| compound | symmetry | case | lab value | method | remark | result |
|---|---|---|---|---|---|---|
| half-Heusler CuMgSb | - | - | a = 6.152 Å (cubic fluorite-like) | DFT (r2SCAN) | - | cell length a 6.187 angstrom; calculated density 5.879 g cm⁻³; mean nearest-neighbour distance 2.679 angstrom; shortest bond length from Sb to its first coordination sphere 2.679 angstrom; longest Sb–neighbour distance in the first coordination sphere 2.679 angstrom |
| TiSSe | C2 | C2 order | - | hybrid DFT (HSE06) | - | computed electronic band gap 1.94 eV |
| KMgBiF6 | P312 | at 3 GPa | - | DFT (PBEsol) | - | computed electronic band gap 4.33 eV |
| Ga7N3As3Sb | Imm2, orthorhombic | -1% uniaxial deformation along [100] | - | SOGGA11 | - | V/N 17.9 Å3/atom |
| Co2IrTi3 | P-3m1, trigonal | +3% uniaxial deformation along [1-100] | - | TASK | - | computed electronic band gap 0.00 eV |
| InCu5Sn2 | Pmm2 | - | - | DFT (r2SCAN) | - | V/N 16.2 Å3/atom |
| Fe7Ni | Fm-3m | - | - | r2SCAN+rVV10 | not the ground state; doubtful: the average over energy may be far from the value at the Fermi level itself, and can even change the other way | density of states within about 0.2 eV of the Fermi energy 0.895 states/eV per atom |
| BiScS3 | R3c, rhombohedral | ε_biax = +2% in the (0001) plane | - | DFT (r2SCAN) | - | elastic strain energy 6.074 meV atom⁻¹; mean in-plane stress σ∥ (positive = tensile) 2.051 GPa |
| In2STe2 | R-3m | - | - | vdW-DF2 | - | V/N 33.1 Å3/atom |
| Mo4Ti3 | I4/mmm, tetragonal | ε_biax = +1.6% in the (001) plane | - | EAM (force field) | - | V/N 16.5 Å3/atom |
| NbAlSr2O6 | Fm-3m, cubic | (111) in-plane biaxial strain of +2.25%, no out-of-plane cell relaxation | - | hybrid DFT (HSE06) | - | mean nearest-neighbour distance 2.117 angstrom; shortest bond length from O to its first coordination sphere 1.952 angstrom; longest O–neighbour distance in the first coordination sphere 1.992 angstrom |
| Pd3LaB | Pm-3m, cubic | - | - | DFT (PBEsol) | - | formation energy -0.55 eV atom⁻¹ |
| Al4Ru5Ta | P4/mmm, tetragonal | - | - | PET-OMAD-S (machine-learned potential) | - | G_VRH 112.6 GPa; VRH Young's modulus 287.4 GPa; C11 357.2 GPa; C12 148.6 GPa; C13 141.5 GPa; C33 347.3 GPa |
| PAt3 | R-3, rhombohedral | - | - | vdW-DF2 | doubtful: it relaxed to a cell whose proportions differ from the given one's by over 8% | V/N 47.8 Å3/atom |
| Ga2Ti3Zr3 | P-6m2, hexagonal | cell parameters taken from Zr3Ti3Sn2 | - | DFT-LDA | doubtful: the average over energy may be far from the value at the Fermi level itself, and can even change the other way | density of states within about 0.2 eV of the Fermi energy 1.023 states/eV per atom |
| Cd2Sn2S3Se | Pmm2, orthorhombic | - | - | DFT (r2SCAN) | - | effective mass of electrons 0.47 m_0 |
| ReNaF6 | Fm-3m, cubic | - | - | SCAN+rVV10 | - | net magnetic moment μ 0.25 μB per atom |
| Bi4Zn2Sr2CaBa | Cm, monoclinic | ε_biax = +3% in the (001) plane | - | DFT (r2SCAN) | - | elastic strain energy 10.78 meV atom⁻¹; mean in-plane stress σ∥ (positive = tensile) 1.710 GPa |
| CaNiCoC2 | I-4m2 | - | - | PBEsol+SOC | - | density of states within about 0.2 eV of the Fermi energy 0.674 states/eV per atom |
| Mg3Zn5S6Se2 | P3m1 | - | - | DFT (r2SCAN) | - | effective mass of electrons 0.22 m_0 |
| PbRh2Cr | I4/mmm, tetragonal | ε_biax = +2% in the (001) plane | - | PBEsol+SOC | - | density of states within about 0.4 eV of the Fermi energy 0.737 states/eV per atom; highest spin moment of any atom 3.060 μB; maximum on-site orbital magnetic moment (absolute value) 0.007 μB |
| CuTa9 | Cmmm, orthorhombic | - | - | DFT (r2SCAN) | - | V/N 17.5 Å3/atom |
| Al2Co3Nb3 | R32, rhombohedral | - | - | hybrid DFT (HSE06) | - | density of states within about 0.2 eV of the Fermi energy 0.521 states/eV per atom |
| K3AuS2 | R32 | - | - | hybrid DFT (HSE06) | - | formation energy -0.85 eV atom⁻¹ |